Simulation summary

With r2SCANh, we obtain for half-Heusler LiBeAs a total magnetic moment per atom of 0.0 Bohr magnetons per atom.
Calculations on Rh2Ge (No. 62) with DFT-r2SCAN yield a rigidity modulus of 75 GPa and an elastic modulus of 202 GPa.
Calculations on Cs3Ta(O2)4 (No. 121) with DFT-r2SCAN yield a total magnetic moment per atom of 0.0 Bohr magnetons per atom.
With Meep, on PBEsol, we obtain for La3Te2S (No. 164) (gap: HSE06, wavelength: 193, period: 100, width: 30, height: 150) a polarization extinction ratio (PER) of the wire grid at 193 nm of 23.4 dB and an optical transmission through the wire-grid polarizer (WGP) at 193 nm of 29 %.